Compound, Space group, Theory, Hole effective mass mh* harmonically averaged over directions [m_0]
sodium indium sulfide (NaInS₂), "P3̄m1, No. 164", DFT-r2SCAN, 0.712